Simulation summary

Within rev-vdW-DF2, an isolated sheet of SnPt₂Se₆ in C2/m, no. 12 (2 layers) is found to have a calculated Eg of 0.8 eV.

HfTaSi(010) in Ima2, no. 46 (6.3 Å film) was studied in DFT (PBE), where its calculated Eg equals 0.0 eV.